DFT results

Q: What does r²SCAN+U give for VSi2O6 (space group Pbca, no. 61)?
A: The formation enthalpy is -2.83 eV atom⁻¹.

Q: What does r2SCAN give for Pd3HfSc2 (space group Cmmm, no. 65)?
A: The formation enthalpy is -0.81 eV atom⁻¹.

Q: What does r2SCAN give for PtCaGe (space group P2_1/c, no. 14)?
A: The formation enthalpy is -0.97 eV atom⁻¹.

Task: estimate the r²SCAN+rVV10 result for Y6OsBr10 (space group P-1).
Answer: formation enthalpy -1.77 eV atom⁻¹